Simulation summary

Crystal; Case; Method; Remark; Result
the reaction CH3NCH* → CH3N* + CH* on Si-terminated C49-TiSi2(021) (axes a < c < b); -; RPBE//rev-vdW-DF2; not checked against measurements; reaction energy relative to isolated adsorbed species, without coadsorbate interactions -0.83 eV
reaction NH3* → NH2* + H* on Ru(0001) precovered with 0.6 cymene per nm²; 1.59 nm² cell, cymene: p-cymene; rev-vdW-DF2; not checked against measurements; reaction energy relative to isolated adsorbed species, without coadsorbate interactions -0.21 eV
CH₃C(O)O(a) → CH₂C(O)O(a) + H(a) on the Rh(211) facet; -; rev-vdW-DF2; not checked against measurements; reaction energy relative to isolated adsorbed species, without coadsorbate interactions 0.31 eV
clean (110) facet of Mo; "reaction GaMe3 → GaMe2* + Me* (GaMe3 = trimethylgallium) at a full inhibitor layer of (dimethylamino)trimethylsilane (bound by SiMe3(NMe2) → SiC5H14N* + ½ H2; 2.0 per nm²), less one molecule per cell,, simulation cell cross-section 1.54 nm²"; r2SCAN+rVV10; not checked against measurements; E(adsorbed products) − E(separated reactants) -2.88 eV
SiOCH, modeled as methylated amorphous SiO₂ with 2.8 Si-CH₃ and 1.4 OH per nm²; "reaction O-H* + Ru(EtCp)(dmpd) → O-Ru(EtCp)* + Hdmpd (Ru(EtCp)(dmpd) = (2,4-dimethylpentadienyl)(ethylcyclopentadienyl)ruthenium) at a full inhibitor layer of (dimethylamino)trimethylsilane (bound by SiMe3(NMe2) + H* → SiC3H9* + C2H7N; 0.7 per nm²), simulation cell cross-section 1.45 nm²"; HSE06-D3(BJ)//r2SCAN+rVV10; "not checked against measurements; one patch of a glass that a learned potential made; the slab may have a lower form"; "E(adsorbed products) − E(separated reactants) 0.20 eV; ΔE_rxn (separated reactants → separated products) 1.68 eV"
the reaction CH3NC* → CH2NC* + H* on Si-terminated MnP-type RhSi(011) (axes b < a < c); -; optB88-vdW//rev-vdW-DF2; not checked against measurements; reaction energy relative to isolated adsorbed species, without coadsorbate interactions 0.10 eV
surface reaction AlH(N(CH₃)₃)(ads) → Al(N(CH₃)₃)(ads) + H(ads) on NiAl(110) with Al/Ni termination; -; r2SCAN+rVV10//rev-vdW-DF2; this method puts whole depositions too far uphill; reaction energy relative to isolated adsorbed species, without coadsorbate interactions -0.16 eV
reaction Hhfac* → hfac* + H* on Cu(111); Hhfac: hexafluoroacetylacetone (enol), hfac: hexafluoroacetylacetonate; optB88-vdW//rev-vdW-DF2; not checked against measurements; reaction energy relative to isolated adsorbed species, without coadsorbate interactions -0.10 eV